{"formula": "tetragonal Fe9Mg3O16", "sg": "No. 122", "case": "element: Fe", "xc": "PBEsol+U+V (U and V by linear response)", "maximum local magnetic moment (PBEsol+U+V) [Bohr magnetons]": 3.97}
{"formula": "Nb2SiO7", "sg": "C2/c", "xc": "r²SCAN+rVV10", "volume [A^3/atom]": 12.0}